Computed values

binary-encounter-Bethe (BEB) theory on G0W0 levels//ωB97X-D3(BJ) predicts that gaseous CH2FCH2F (name: 1,2-difluoroethane) (remark: not checked against measurements) has a total electron-impact ionization cross section at 200 eV of 6.40 Å², a total electron-impact ionization cross section at 500 eV of 4.07 Å² and a total electron-impact ionization cross section at 1000 eV of 2.55 Å².
binary-encounter-Bethe (BEB) theory on G0W0 levels//ωB97X-D3(BJ) gives gaseous AlH(OH)2 (name: hydridodihydroxoaluminium) (remark: not checked against measurements) a total electron-impact ionization cross section at 200 eV of 5.73 Å², a total electron-impact ionization cross section at 500 eV of 3.46 Å² and a total electron-impact ionization cross section at 1000 eV of 2.12 Å².
binary-encounter-Bethe (BEB) theory on G0W0 levels//ωB97X-D3(BJ) predicts that gaseous WO2Cl2 (name: dichlorodioxotungsten) (remark: not checked against measurements) has a total electron-impact ionization cross section at 200 eV of 10.8 Å², a total electron-impact ionization cross section at 500 eV of 6.48 Å² and a total electron-impact ionization cross section at 1000 eV of 3.97 Å².
binary-encounter-Bethe (BEB) theory on G0W0 levels//ωB97X-D3(BJ) gives gaseous FeOF2 (name: difluorooxoiron) (remark: not checked against measurements) a total electron-impact ionization cross section at 200 eV of 6.63 Å², a total electron-impact ionization cross section at 500 eV of 4.52 Å² and a total electron-impact ionization cross section at 1000 eV of 2.93 Å².